Calculations on BaAuSF (Cmme) with DFT-r2SCAN yield a magnitude of e²qQ/h at the S site of 20.1 MHz, a maximum sulfur nuclear quadrupole resonance (NQR) frequency of 10.0 MHz, a principal component of the electric field gradient at the fluorine site of 0.173 ×10²¹ V/m² and an asymmetry parameter η of the F EFG tensor of 0.14.
With DFT-r2SCAN, we obtain for ZnVCe2As2O2 (P-4m2, tetragonal) a magnitude of e²qQ/h at the Zn site of 7.48 MHz, a maximum zinc nuclear quadrupole resonance (NQR) frequency of 2.24 MHz, a principal component of the electric field gradient at the arsenic site of -8.16 ×10²¹ V/m², an asymmetry parameter η of the As EFG tensor of 0.94, a magnitude of e²qQ/h at the As site of 61.4 MHz and a maximum arsenic nuclear quadrupole resonance (NQR) frequency of 34.9 MHz.
Calculations on VLa3CaO8 (Cmcm, orthorhombic) with DFT-r2SCAN yield a magnitude of e²qQ/h at the V site of 3.58 MHz and a maximum vanadium nuclear quadrupole resonance (NQR) frequency of 0.754 MHz.
With r²SCAN+U, we obtain for CoCaSi4O10 (Ccce, orthorhombic) a magnitude of e²qQ/h at the Co site of 43.4 MHz and a maximum cobalt nuclear quadrupole resonance (NQR) frequency of 8.55 MHz.
With r²SCAN+rVV10, we obtain for VBaKS4 (P21/m, monoclinic) a magnitude of e²qQ/h at the Ba site of 36.2 MHz, a maximum barium nuclear quadrupole resonance (NQR) frequency of 19.4 MHz, a principal component of the electric field gradient at the vanadium site of -1.71 ×10²¹ V/m², an asymmetry parameter η of the V EFG tensor of 0.20, a magnitude of e²qQ/h at the V site of 2.15 MHz and a maximum vanadium nuclear quadrupole resonance (NQR) frequency of 0.460 MHz.
Calculations on LaSrBa2S4 (P2/m, monoclinic) with r²SCAN+rVV10 yield a magnitude of e²qQ/h at the La site of 13.4 MHz and a maximum lanthanum nuclear quadrupole resonance (NQR) frequency of 2.86 MHz.
With DFT-r2SCAN, we obtain for CuRhLaCa (Amm2, orthorhombic) a magnitude of e²qQ/h at the Cu site of 24.2 MHz and a maximum copper nuclear quadrupole resonance (NQR) frequency of 13.9 MHz.
Calculations on LaLi2SbSe4 (Imma, orthorhombic) with r²SCAN+rVV10 yield a magnitude of e²qQ/h at the Sb site of 16.3 MHz and a maximum antimony nuclear quadrupole resonance (NQR) frequency of 4.76 MHz.